Computed values

r²SCAN run on NbMo, slab model of the (110) surface, about 9 Å thick, with tantalum in place of the outermost niobium finished: work function = 4.62 eV
r²SCAN run on Pt2Cu5Ge(100) surface (Pbam), d_slab = 7.9 Å finished: work function = 4.59 eV
r²SCAN run on YB2C(010) surface (Pbam), d_slab = 13.6 Å finished: work function = 3.23 eV
r²SCAN run on RhCu5Al6 (Cmmm), (010) surface, 18.9 Å film finished: work function = 4.72 eV
N12 run on HfCo6Zn5, slab model of the (010) surface, t_film ≈ 12 Å, surface ∥ parent {110}_cubic, outermost Zn → In (remark: doubtful) finished: work function = 4.11 eV
MS1 run on Pt2B(010) surface (Fddd), d_slab = 4.3 Å finished: work function = 5.65 eV
LDA run on indium antimonide-IV(110) surface (Cmcm), d_slab = 13.0 Å finished: work function = 4.64 eV [measured: InSb (F-43m): work function = 4.75 eV (single crystal, (110) face, n-type)]
PBEsol run on SrZn3(11-20) surface (R-3m), d_slab = 6.5 Å finished: work function = 3.60 eV
BEEF-vdW run on Nb5Mo4(0001) surface (P-3m1), d_slab = 8.3 Å finished: work function = 3.94 eV
PBEsol run on Ti3Mo5(010) surface (C2/m), d_slab = 11.2 Å finished: work function = 4.62 eV
r²SCAN run on Sr2P (Fd-3m), (001) surface, 6.2 Å film finished: work function = 2.71 eV
r2SCAN+SOC run on ZrNi5B2(100) surface (Immm), d_slab = 5.1 Å finished: work function = 4.46 eV
HSE06 run on Ag2Cu3(110) surface (P4/mmm), d_slab = 7.9 Å finished: work function = 4.19 eV
HSE06 run on In3PAs2(10-10) surface (P-3m1), d_slab = 6.8 Å finished: work function = 4.24 eV
HSE06 run on Ta2Mo(110) surface (I4/mmm), d_slab = 6.8 Å finished: work function = 4.78 eV
optB88-vdW run on Hf5TiN5(100) surface (C2/m), d_slab = 14.1 Å finished: work function = 3.60 eV